First-principles data

At the r²SCAN level, TiV2Rh (F-43m) shows a bulk modulus B of 164 GPa. At the r2SCAN+U level, sarcopside-type Ni3(PO4)2 (P21/c) shows a number of electrons in occupied 3d states per Ni atom of 8.2, an occupied Ni 3d band center relative to the valence band maximum of -2.52 eV, a number of electrons in occupied 3p states per P atom of 1.0, an occupied P 3p band center relative to the valence band maximum of -5.70 eV, a number of electrons in occupied 2p states per O atom of 5.1 and an occupied O 2p band center relative to the valence band maximum of -3.54 eV. At the r2SCAN+rVV10 level, KAuTe3 (C2/c) shows an average Bader charge of K of 0.82 e, an average Bader charge of Au of -0.31 e and an average Bader charge of Te of -0.17 e. At the r²SCAN level, Ba2AgAu4Zn3 (P-4m2) shows a bare Drude plasma energy of 4.70 eV, a lowest unscreened intraband plasma energy over electric-field directions of 3.88 eV, a lowest plasmon frequency of 7.64 eV, a plasmonic FOM (−Re ε/Im ε) at 633 nm of 0.46, a fraction of incident sunlight absorbed by an opaque specimen of 33 % and a daylight transmittance of a 10 nm film of 28 %. According to r2SCAN shifted to the HSE06 gap, BaHfSi2O7 (C2) has a n(589 nm) at 6° from c of 1.76, an index of refraction for b-polarized light (589 nm) of 1.79 and a n (λ = 589 nm, E nearly ⊥ bc) of 1.80. According to r²SCAN, CuInSb2S5 (Cmc21) has a mean atomic volume of 22.3 Å3/atom. At the HSE level, Ac3Os2O10 (C2/m) shows a calculated E_gap of 1.00 eV. According to HSE, Sr2Ir3AuSb4 (P-4m2) has a calculated E_gap of 0.00 eV. According to r2SCAN+U shifted to the HSE06 gap, elpasolite Cs2KCrF6 has a photon energy hν at the 10 per micron onset of direct absorption of 8.62 eV, a direct-transition absorption coefficient α(589 nm) of 0.00 per μm and a limiting efficiency of a 0.5-micrometre-thick solar cell based on the direct absorption spectrum of 0.0 %. At the r2SCAN+rVV10 level, BaAgVTe3 (P21/m) shows a shortest V–Te bond length of 2.76 angstrom, a shortest Ag–Te bond length of 2.78 angstrom and a shortest Ba–Te bond length of 3.44 angstrom. At the r²SCAN level, Sr2Ag3Ga (Fmmm) shows a 400–700 nm absorption cross section per volume of a sphere in water in the small-particle limit of 34 μm²/μm³ and a 700–1350 nm absorption cross section per volume of a sphere in water in the small-particle limit of 6.9 μm²/μm³. According to r2SCAN+U, cubic Rb2MnF6 has a bulk-to-shear modulus ratio of 2.23, a longitudinal sound velocity of 3.01 km s⁻¹, a transverse acoustic velocity of 1.59 km s⁻¹, an average sound velocity of 1.78 km s⁻¹, a T_D of 207 K and a κ_min of 0.52 W/mK. According to r²SCAN, Mg4IrCu2 (R-3m) has a mean atomic volume of 16.8 Å3/atom. At the r²SCAN level, SrZrPd2Sb2 (P-3m1) shows an average Bader charge of Sr of 1.41 e, an average Bader charge of Zr of 1.68 e, an average Bader charge of Pd of -0.83 e and an average Bader charge of Sb of -0.72 e. According to r²SCAN, V4GaC2 (Cmcm) has an average Bader charge of V of 1.16 e, an average Bader charge of Ga of -1.02 e and an average Bader charge of C of -1.81 e. At the r2SCAN+rVV10 level, Rb2SnAs2S6 (P-3) shows a conduction-band effective mass of 0.45 m_e.